Computed values

With r2SCAN, we obtain for the neutral cadmium self-interstitial in ordered Mg0.5Cd0.5S (No. 26) (pure-element reservoirs, 32-atom supercell) a formation enthalpy of 2.73 eV.
With MACE-MPA-0 (machine-learned potential), we obtain for Ta2V3Sn (No. 194) an elastic constant C44 of 76.99 GPa and a polycrystalline Poisson's ratio ν (Hill average) of 0.317.
With HSE06, we obtain for the (10-10) surface plane of Ca6AuSb2 (No. 189) (21.3 Å thick layer) a computed energy gap of 0.00 eV.
Calculations on Ba2Ca2SbBiS (No. 107) with HISS yield a computed max. energy gap near E_F of 1.223 eV and a computed HOMO-LUMO gap of 1.223 eV.
With MEAM (force field), we obtain for the (100) surface plane of MnCo (No. 51) (9.7 Å thick layer) a specific surface energy of 1.63 J/m².
Calculations on the (110) surface of Y2Sc3 (I4/mmm) (7.1 Å film) with r2SCAN yield a density of states within about 0.2 eV of the Fermi energy of 2.284 states/eV per atom.
With N12, we obtain for the (010) surface plane of WMoGe2Si2 (No. 38) (4.6 Å thick layer) (remark: doubtful: it includes the strain energy of another functional's geometry) a specific surface energy of 2.23 J/m².
With PBEsol, we obtain for luzonite Al0.25Ga0.75As an atomic volume of 22.7 Å³/atom.
Calculations on the (100) surface of FePt2Ni (I-4m2) (9.3 Å film) with PBEsol yield an E_vac − E_F of 5.08 eV.
Calculations on the (100) surface plane of Ti2WSi2 (No. 127) (9.7 Å thick layer) with PBEsol yield a specific surface energy of 2.84 J/m².
Calculations on neutral fluorine at an interstitial site in Mg3CdZn2O6 (No. 21) (supercell of 24 atoms) with HSE06 yield a computed max. energy gap near E_F of 2.708 eV, a computed HOMO-LUMO gap of 0.343 eV, a net magnetic moment of the simulation cell (spin only) of 1 μ_B and a maximum local spin moment of 0.482 μ_B.
Calculations on the (0001) surface plane of Mg2Sc2Ag3 (No. 166) (7.1 Å thick layer) with HSE06 yield a density of states within about 0.2 eV of the Fermi energy of 0.585 states/eV per atom.